DFT results

amorphous In-Ga oxide (In:Ga = 1:5), O atom (neighbours Ga at 1.84 Å (which has 4 O), Ga at 1.93 Å (6 O), Ga at 1.93 Å (5 O); 3.26 Å from the defect) at an O vacancy (charge 0; the missing O was bonded to 1 In and 3 Ga; nearest metals Ga at 1.3 Å, In at 2.2 Å, Ga at 2.4 Å, Ga at 3.0 Å and In at 3.5 Å), 1 eV broadening, energy scale calibrated to ZnO's measured peak by LAK with a full core hole on r2SCAN geometries (remark: not checked against measurements; a learned potential made the glass) => oxygen K-edge photoabsorption cross section at peak 1 of 3 0.95 Mb, O K-edge XANES peak height (absolute cross section, 2nd of 3 peaks) 1.10 Mb, σ_peak (O K-edge XAS, peak 3 of 3) 0.61 Mb
amorphous Ga-Zn oxide (Ga:Zn = 5:1), O atom (neighbours Ga at 1.84 Å (which has 3 O), Ga at 1.86 Å (4 O), Zn at 1.87 Å (4 O); 2.96 Å from the defect) at an O vacancy (charge 0; the missing O was bonded to 3 Ga; nearest metals Ga at 1.5 Å, Ga at 1.6 Å, Ga at 2.2 Å, Ga at 3.4 Å and Ga at 3.7 Å), 1 eV broadening, energy scale calibrated to ZnO's measured peak by LAK with a full core hole on r2SCAN geometries (remark: not checked against measurements; a learned potential made the glass) => oxygen K-edge photoabsorption cross section at peak 1 of 2 1.23 Mb, O K-edge XANES peak height (absolute cross section, 2nd of 2 peaks) 0.96 Mb
a-In–Ga–Zn–O with cation ratio In:Ga:Zn = 3:1:1, O atom (of a hydroxyl; neighbours In at 2.23 Å (which has 6 O), In at 2.24 Å (6 O), Zn at 2.34 Å (6 O); H at 0.974 Å; 0.97 Å from the defect) at interstitial H (charge +1; as a hydroxyl; nearest metals In at 2.4 Å, Zn at 2.5 Å, Zn at 2.6 Å, In at 2.6 Å and In at 2.6 Å), broadening of 1 eV, energy axis shifted so the ZnO peak matches experiment by LAK with a full core hole on r2SCAN geometries (remark: not checked against measurements; a learned potential made the glass) => oxygen K-edge photoabsorption cross section at peak 1 of 2 1.29 Mb, O K-edge XANES peak height (absolute cross section, 2nd of 2 peaks) 1.11 Mb
a-InGaZnO4 model prepared by cooling at 270 K/ps, O atom (neighbours Ga at 1.88 Å (which has 4 O), Zn at 1.98 Å (4 O), In at 2.11 Å (5 O)), pristine, quenched model 7, 1 eV broadening, energies calibrated against the measured ZnO peak by r2SCAN with half a core hole (remark: not checked against measurements; a learned potential made the glass) => oxygen K-edge photoabsorption cross section at peak 1 of 3 0.77 Mb, O K-edge XANES peak height (absolute cross section, 2nd of 3 peaks) 0.95 Mb, σ_peak (O K-edge XAS, peak 3 of 3) 1.09 Mb
amorphous In-Ga-Zn oxide (In:Ga:Zn = 3:2:1), O atom (neighbours In at 2.02 Å (which has 4 O), In at 2.07 Å (5 O), In at 2.19 Å (5 O); 2.58 Å from the defect) at an O vacancy (charge +2; the missing O was bonded to 4 In; nearest metals In at 2.3 Å, In at 2.5 Å, In at 2.6 Å, In at 2.9 Å and In at 3.2 Å), 1 eV broadening, energy scale calibrated to ZnO's measured peak by r2SCAN with a full core hole (remark: not checked against measurements; a learned potential made the glass) => oxygen K-edge photoabsorption cross section at peak 1 of 3 1.17 Mb, O K-edge XANES peak height (absolute cross section, 2nd of 3 peaks) 0.74 Mb, σ_peak (O K-edge XAS, peak 3 of 3) 0.56 Mb
indium zinc oxide (amorphous, 5 In per 1 Zn), O atom (neighbours Zn at 2.09 Å (which has 4 O), In at 2.11 Å (5 O), In at 2.16 Å (5 O), In at 2.21 Å (6 O)), pristine, quenched model 6, 1 eV broadening, energies calibrated against the measured ZnO peak by r2SCAN with half a core hole (remark: not checked against measurements; a learned potential made the glass) => oxygen K-edge photoabsorption cross section at peak 1 of 2 0.99 Mb, O K-edge XANES peak height (absolute cross section, 2nd of 2 peaks) 1.19 Mb
indium zinc oxide (amorphous, 1 In per 5 Zn), O atom (neighbours Zn at 1.94 Å (which has 4 O), Zn at 1.96 Å (4 O), Zn at 2.00 Å (4 O), In at 2.20 Å (6 O)), pristine, quenched model 1, 1 eV broadening, energies calibrated against the measured ZnO peak by LAK with a full core hole on r2SCAN geometries (remark: not checked against measurements; a learned potential made the glass) => oxygen K-edge photoabsorption cross section at peak 1 of 2 1.16 Mb, O K-edge XANES peak height (absolute cross section, 2nd of 2 peaks) 0.33 Mb
amorphous Ga2O3, O atom (neighbours Ga at 1.85 Å (which has 4 O), Ga at 1.88 Å (5 O), Ga at 2.01 Å (5 O)), pristine, quenched model 8, 1 eV broadening, energies calibrated against the measured ZnO peak by LAK with a full core hole on r2SCAN geometries (remark: not checked against measurements; a learned potential made the glass) => oxygen K-edge photoabsorption cross section at peak 1 of 4 1.46 Mb, O K-edge XANES peak height (absolute cross section, 2nd of 4 peaks) 0.70 Mb, σ_peak (O K-edge XAS, peak 3 of 4) 0.74 Mb, absolute height of the 4th of 4 oxygen K-edge XAS peaks 0.33 Mb
a-In–Ga–Zn–O with cation ratio In:Ga:Zn = 5:1:6, O atom (neighbours Ga at 1.89 Å (which has 4 O), Zn at 1.96 Å (4 O), In at 2.24 Å (5 O), Zn at 2.27 Å (5 O)), pristine, quenched model 6, 1 eV broadening, energies calibrated against the measured ZnO peak by r2SCAN with a full core hole (remark: not checked against measurements; a learned potential made the glass) => O K-edge peak absorption cross section (single peak) 1.19 Mb
indium gallium oxide (amorphous, 3 In per 1 Ga), O atom (of a hydroxyl; neighbours In at 2.24 Å (which has 6 O), In at 2.40 Å (6 O), In at 2.47 Å (6 O); H at 0.977 Å; 0.98 Å from the defect) at interstitial H (charge +1; as a hydroxyl; nearest metals In at 2.4 Å, In at 2.6 Å, In at 2.6 Å, In at 2.8 Å and In at 2.9 Å), broadening of 1 eV, energy axis shifted so the ZnO peak matches experiment by r2SCAN with a full core hole (remark: not checked against measurements; a learned potential made the glass) => oxygen K-edge photoabsorption cross section at peak 1 of 4 0.92 Mb, O K-edge XANES peak height (absolute cross section, 2nd of 4 peaks) 1.07 Mb, σ_peak (O K-edge XAS, peak 3 of 4) 0.74 Mb, absolute height of the 4th of 4 oxygen K-edge XAS peaks 0.36 Mb
a-In–Ga–Zn–O with cation ratio In:Ga:Zn = 1:4:1, O atom (neighbours Ga at 1.81 Å (which has 4 O), Ga at 1.92 Å (6 O), Ga at 1.94 Å (5 O)), pristine, quenched model 4, 1 eV broadening, energies calibrated against the measured ZnO peak by r2SCAN with half a core hole (remark: not checked against measurements; a learned potential made the glass) => oxygen K-edge photoabsorption cross section at peak 1 of 3 1.49 Mb, O K-edge XANES peak height (absolute cross section, 2nd of 3 peaks) 0.88 Mb, σ_peak (O K-edge XAS, peak 3 of 3) 0.85 Mb
amorphous Ga-Zn oxide (Ga:Zn = 1:5), O atom (neighbours Ga at 1.85 Å (which has 4 O), Zn at 1.91 Å (4 O), Zn at 1.93 Å (4 O)), defect-free, quenched sample 2, 1 eV broadening, energy scale calibrated to ZnO's measured peak by r2SCAN with a full core hole (remark: not checked against measurements; a learned potential made the glass) => oxygen K-edge photoabsorption cross section at peak 1 of 3 1.05 Mb, O K-edge XANES peak height (absolute cross section, 2nd of 3 peaks) 1.05 Mb, σ_peak (O K-edge XAS, peak 3 of 3) 0.52 Mb
indium gallium oxide (amorphous, 2 In per 1 Ga), O atom (neighbours Ga at 1.85 Å (which has 5 O), Ga at 1.96 Å (5 O), In at 2.08 Å (5 O)), pristine, quenched model 5, 1 eV broadening, energies calibrated against the measured ZnO peak by r2SCAN with half a core hole (remark: not checked against measurements; a learned potential made the glass) => oxygen K-edge photoabsorption cross section at peak 1 of 4 1.40 Mb, O K-edge XANES peak height (absolute cross section, 2nd of 4 peaks) 0.84 Mb, σ_peak (O K-edge XAS, peak 3 of 4) 0.76 Mb, absolute height of the 4th of 4 oxygen K-edge XAS peaks 0.57 Mb
gallium zinc oxide (amorphous, 2 Ga per 1 Zn), O atom (neighbours Ga at 1.84 Å (which has 4 O), Ga at 1.85 Å (4 O), Ga at 2.00 Å (5 O)), pristine, quenched model 8, 1 eV broadening, energies calibrated against the measured ZnO peak by LAK with a full core hole on r2SCAN geometries (remark: not checked against measurements; a learned potential made the glass) => oxygen K-edge photoabsorption cross section at peak 1 of 3 1.20 Mb, O K-edge XANES peak height (absolute cross section, 2nd of 3 peaks) 0.89 Mb, σ_peak (O K-edge XAS, peak 3 of 3) 0.42 Mb
indium gallium oxide (amorphous, 1 In per 1 Ga), O atom (neighbours Ga at 1.91 Å (which has 5 O), In at 2.04 Å (5 O), In at 2.13 Å (6 O)), pristine, quenched model 6, 1 eV broadening, energies calibrated against the measured ZnO peak by r2SCAN with half a core hole (remark: not checked against measurements; a learned potential made the glass) => oxygen K-edge photoabsorption cross section at peak 1 of 2 0.83 Mb, O K-edge XANES peak height (absolute cross section, 2nd of 2 peaks) 1.19 Mb
indium zinc oxide (amorphous, 2 In per 1 Zn), O atom (neighbours Zn at 1.90 Å (which has 4 O), In at 2.10 Å (5 O), In at 2.15 Å (6 O)), pristine, quenched model 2, 1 eV broadening, energies calibrated against the measured ZnO peak by r2SCAN with a full core hole (remark: not checked against measurements; a learned potential made the glass) => oxygen K-edge photoabsorption cross section at peak 1 of 2 1.03 Mb, O K-edge XANES peak height (absolute cross section, 2nd of 2 peaks) 0.76 Mb